Simulation summary

Crystal; Space group; Case; Theory; Remark; Result
cubic cadmium(II) telluride; -; Ge dopant on a Cd site (GeCd), lowest-energy configuration for each charge state; DD-r²SCAN; not checked against measurements; "relaxation volume in charge state +1 with the Fermi level at the valence band maximum 3.3 Å^3; charge-state +1 relaxation volume, Fermi level pinned to the conduction band edge 16.7 Å^3; biaxial strain coefficient of the formation energy ((001) plane, tensile strain positive) in charge state +1, Fermi energy at the valence-band maximum -6 meV/%; strain coefficient of the formation energy for uniaxial stress along [110], tension positive, charge state q = +1, EF = VBM -3 meV/%"
bcc elemental iron; Im-3m; Hf on a lattice site (HfFe); PBEsol; the same calculation in RPBE missed its lab check; "defect relaxation volume 9.1 Å^3; biaxial strain coefficient of the formation energy, (110) plane, tensile strain positive -159 meV/%; dE_f/dε (uniaxial stress ∥ [100], tensile ε > 0) -39 meV/%"
carbon; Fd-3m; B-C pair (B_C–Cᵢ), lowest-energy configuration for each charge state; DD-r²SCAN; the spin is unsure; "relaxation volume in charge state -1 with the Fermi level at the valence band maximum 12.5 Å^3; charge-state -1 relaxation volume, Fermi level pinned to the conduction band edge 11.6 Å^3; lowest (most negative or least positive) strain derivative of the formation energy among defect orientations, (001) biaxial tension, charge state -1, Fermi level at the valence band maximum -839 meV/%; upper bound over defect orientations of the formation energy change per unit tensile biaxial strain in the (001) plane, charge -1, Fermi level at VBM -283 meV/%; strain derivative of the defect formation energy for uniaxial stress along [110] (tensile strain positive), charge state -1, EF at the VBM, minimum over defect orientations -429 meV/%; formation energy change per unit tensile strain under [110] uniaxial stress, highest value over orientations, q = -1, EF at the valence band maximum -137 meV/%"
alpha-aluminium oxide; -; Si-Y pair (SiAl–YAl), lowest-energy configuration for each charge state; DD-r²SCAN; not checked against measurements; "relaxation volume in charge state -1 with the Fermi level at the valence band maximum 23.5 Å^3; charge-state -1 relaxation volume, Fermi level pinned to the conduction band edge 15.4 Å^3; biaxial strain coefficient of the formation energy ((001) plane, tensile strain positive) in charge state -1, Fermi energy at the valence-band maximum -764 meV/%; strain coefficient of the formation energy for uniaxial stress along [100], tension positive, charge state q = -1, EF = VBM -270 meV/%"
zircon-type hafnium orthosilicate; -; Al-H pair (Al_Si–Hᵢ), lowest-energy configuration for each charge state; r2SCAN; not checked against measurements; "V_rel (q = 0) 5.6 Å^3; rate of change of formation energy with (001) in-plane biaxial tensile strain at charge 0 -66 meV/%; minimum ∂E_form/∂ε over orientations, uniaxial tension along [100] with lateral relaxation, charge state 0 -62 meV/%; dE_f/dε for uniaxial stress ∥ [100] (ε > 0 in tension, q = 0, max. over orientations) -1 meV/%"
zinc-blende InP; F-43m; interstitial Cl, in the lowest form on its migration path; PBEsol; the same calculation in r2SCAN missed its lab check; "relaxation volume in charge state -1 with the Fermi level at the valence band maximum 23.5 Å^3; charge-state -1 relaxation volume, Fermi level pinned to the conduction band edge 10.7 Å^3"
quartz (silicon dioxide); P3₂21; Au dopant on a Si site (AuSi), lowest-energy configuration for each charge state; DD-r²SCAN; "depends on the cell's size; not checked against measurements"; V_rel (q = 0) 30.9 Å^3
4H-carborundum; P6₃mc; Cl-Ga pair (ClC–GaSi), lowest-energy configuration for each charge state; r2SCAN; not checked against measurements; "relaxation volume in charge state +1 with the Fermi level at the valence band maximum 14.8 Å^3; charge-state +1 relaxation volume, Fermi level pinned to the conduction band edge 15.2 Å^3; biaxial strain coefficient of the formation energy ((001) plane, tensile strain positive) in charge state +1, Fermi energy at the valence-band maximum -466 meV/%; strain derivative of the defect formation energy for uniaxial stress along [100] (tensile strain positive), charge state +1, EF at the VBM, minimum over defect orientations -194 meV/%; formation energy change per unit tensile strain under [100] uniaxial stress, highest value over orientations, q = +1, EF at the valence band maximum -171 meV/%"
ferroelectric orthorhombic hafnium dioxide; -; Sr-H pair (Sr_Hf–Hᵢ), lowest-energy configuration for each charge state; r2SCAN; not checked against measurements; "relaxation volume in charge state -1 with the Fermi level at the valence band maximum 15.1 Å^3; charge-state -1 relaxation volume, Fermi level pinned to the conduction band edge 13.3 Å^3; biaxial strain coefficient of the formation energy ((001) plane, tensile strain positive) in charge state -1, Fermi energy at the valence-band maximum -273 meV/%; strain coefficient of the formation energy for uniaxial stress along [100], tension positive, charge state q = -1, EF = VBM -60 meV/%"
zinc blende gallium(III) arsenide; F-43m; Pt dopant on a Ga site (PtGa), lowest-energy configuration for each charge state; DD-r²SCAN; the spin is unsure; "relaxation volume in charge state -1 with the Fermi level at the valence band maximum -0.2 Å^3; charge-state -1 relaxation volume, Fermi level pinned to the conduction band edge -18.3 Å^3; lowest (most negative or least positive) strain derivative of the formation energy among defect orientations, (001) biaxial tension, charge state -1, Fermi level at the valence band maximum -39 meV/%; upper bound over defect orientations of the formation energy change per unit tensile biaxial strain in the (001) plane, charge -1, Fermi level at VBM 21 meV/%; strain derivative of the defect formation energy for uniaxial stress along [110] (tensile strain positive), charge state -1, EF at the VBM, minimum over defect orientations -58 meV/%; formation energy change per unit tensile strain under [110] uniaxial stress, highest value over orientations, q = -1, EF at the valence band maximum 20 meV/%"
disilicon dinitride oxide; Cmc2₁; Ca at an interstitial site (Caᵢ), at the lowest point of the migration energy curve; r2SCAN; not checked against measurements; "relaxation volume in charge state +2 with the Fermi level at the valence band maximum 0.6 Å^3; charge-state +2 relaxation volume, Fermi level pinned to the conduction band edge 21.9 Å^3"
monoclinic zirconium oxide; P2₁/c; Ti-O pair (Ti_Zr–Oᵢ), lowest-energy configuration for each charge state; DD-r²SCAN; not checked against measurements; "V_rel (q = 0) 3.9 Å^3; rate of change of formation energy with (001) in-plane biaxial tensile strain at charge 0 155 meV/%; dE_f/dε (uniaxial stress ∥ [100], tensile ε > 0, q = 0) -38 meV/%"